Computed values

Task: estimate the HSE06-D3//r2SCAN+rVV10 result for Si₂H₆ adsorbate on the (101) surface of α-cristobalite SiO₂ with a single silanol coverage of 4.9 per nm² (coverage 0.61 per nm², intact) (remark: the same calculation in r2SCAN+rVV10 missed its lab check).
Answer: adsorption energy E_ads (negative = exothermic) -0.43 eV